First-principles data

| formula | symmetry | case | method | volume per atom [Å3/atom] |
|---|---|---|---|---|
| Pb2MgSnS4 | Pmm2 | - | r²SCAN | 24.0 |
| Sn₃Si₅ | R3m | 4 GPa | MACE-MPA-0 (machine-learned potential) | 24.5 |